Simulation summary

[DFT-PBEsol] Ru4RhPt3 in P4mm, (110) surface, 5.7 Å film: surface energy σ = 2.93 J/m2
[DFT (LDA)] AgAlS2 in Pna21, (010) surface, 11.8 Å film (remark: doubtful: it includes the strain energy of another functional's geometry): surface energy σ = 0.58 J/m2
[DFT-r2SCAN] Mg5In in R32, (10-10) surface, 6.3 Å film: surface energy σ = 0.76 J/m2
[r2SCAN+SOC] ScZrP₂ (scandium zirconium phosphide) in No. 166, (11-20) facet, d_slab = 7.4 Å (remark: doubtful: it includes the strain energy of another functional's geometry): surface energy σ = 1.66 J/m2
[BEEF-vdW] Y2Ge3 in Immm, (001) surface, 12.5 Å film (remark: doubtful: it includes the strain energy of another functional's geometry): surface energy σ = 1.71 J/m2
[DFT-HSE06] Cd₃SSeTe in No. 9, (010) facet, d_slab = 11.3 Å: surface energy σ = 0.27 J/m2
[r2SCAN+SOC] Pb₄CdTe₅ (lead cadmium telluride) in No. 12, (100) facet, d_slab = 3.9 Å (remark: doubtful: it includes the strain energy of another functional's geometry): surface energy σ = 0.29 J/m2
[DFT-HSE06] SrCa₂Zn₂ intermetallic in No. 65, (100) facet, d_slab = 4.4 Å (remark: doubtful: it includes the strain energy of another functional's geometry): surface energy σ = 0.57 J/m2